Computed values

CaPtNpO6 (space group P-31c) by r²SCAN → principal EFG component Vzz at the Ca site -1.62 ×10²¹ V/m², Ca quadrupolar asymmetry parameter ηQ 0.00, Ca quadrupolar coupling magnitude 1.60 MHz, highest Ca NQR frequency 0.342 MHz, principal EFG component Vzz at the O site 10.9 ×10²¹ V/m², O quadrupolar asymmetry parameter ηQ 0.46